HSE06 + SOC run on orthorhombic HgZn2S3 (No. 43), conduction electrons finished: thermopower at 600 K for a doping level of 1e+18 cm⁻³ = -362 uV/K, thermopower at 600 K for a doping level of 1e+19 cm⁻³ = -177 uV/K, thermopower at 600 K for a doping level of 1e+20 cm⁻³ = -56 uV/K
r2SCAN meta-GGA run on monoclinic BaZr(AsO4)2 (No. 12) finished: NN As–O separation = 1.66 Å, NN Zr–O separation = 2.04 Å, NN Ba–O separation = 2.79 Å
r2SCAN + SOC run on monoclinic Ti2TeSe6 (No. 12), conduction electrons (remark: The undoped crystal's own electrons and holes change the coefficient by 10 μV/K or more up to 10¹⁹ per cm³ at 300 K, up to 10²⁰ at 600 K and up to 10²¹ at 900 K, and the second set's often at heavier doping and lower temperature too. Those values, of which some even have their sign reversed, hang on the gap, and on giving electrons and holes the same relaxation time. r2SCAN usually makes a gap too narrow. HSE06 gives these bands a gap of 0.38 eV) finished: (PF/τ)_max (300 K) = 19 ×10¹⁰ W/(m K² s), (PF/τ)_max (600 K) = 37 ×10¹⁰ W/(m K² s), (PF/τ)_max (900 K) = 42 ×10¹⁰ W/(m K² s)
r2SCAN + SOC run on orthorhombic Pb3TiO6 (No. 36) (remark: The undoped crystal's own electrons and holes change the coefficient by 10 μV/K or more up to 10¹⁸ per cm³ at 900 K, and the second set's often at heavier doping and lower temperature too. Those values hang on the gap, and on giving electrons and holes the same relaxation time. r2SCAN usually makes a gap too narrow. HSE06 gives these bands a gap of 1.93 eV) finished: intrinsic S at 900 K = -198 uV/K
r2SCAN meta-GGA run on orthorhombic Cu3VTe2S2 (No. 35) finished: atomic volume = 22 Å³ per atom
r2SCAN meta-GGA run on triclinic CaPdVO5 (No. 2) (remark: may be too low, without LO-TO splitting) finished: phonon cut-off frequency ν_max = 908 cm^-1
r2SCAN+rVV10 run on ErBiSe3 (P21/m) (remark: 4f levels left out) finished: ΔE_hull = 35 meV atom⁻¹, mass per unit volume = 6.94 g/cm3, energy of formation including the spin-orbit interaction = -1.228 eV atom⁻¹
r2SCAN+rVV10 run on TiSe3 (P21/m) finished: average phonon frequency of the Ti atoms = 234 cm^-1, average phonon frequency of the Se atoms = 144 cm^-1
r2SCAN + SOC run on HgCd7Te8 (F-43m), electrons (remark: The undoped crystal's own electrons and holes change the coefficient by 10 μV/K or more up to 10¹⁸ per cm³ at 900 K, and the second set's often at heavier doping and lower temperature too. Those values hang on the gap, and on giving electrons and holes the same relaxation time. r2SCAN usually makes a gap too narrow. HSE06 gives these bands a gap of 1.00 eV) finished: thermopower at 900 K for a doping level of 1e+18 cm⁻³ = -302 uV/K, thermopower at 900 K for a doping level of 1e+19 cm⁻³ = -152 uV/K
r2SCAN meta-GGA run on Ca3CuRhO6 (C2/c), at 600 K finished: lattice contribution to the thermal conductivity along a within one grain of size 100 nm = 2.1 W/mK, lattice thermal conductivity along the b axis within a single 100 nm grain = 1.4 W/mK, phonon thermal conductivity in the c direction inside one 100 nm grain = 2.3 W/mK
r2SCAN+rVV10 run on tetragonal ordered CdTe0.25Se0.25S0.5 (No. 121), for T = 300 K finished: 50% quantile of the κL-weighted phonon frequency distribution = 25 cm^-1, 90% quantile of the κL-weighted phonon frequency distribution = 67 cm^-1
r2SCAN+U run on CrZrSbO6 (P42nm) finished: average on-site force constant of Cr = 324 N/m, average on-site force constant of Zr = 338 N/m, average on-site force constant of Sb = 556 N/m, average on-site force constant of O = 234 N/m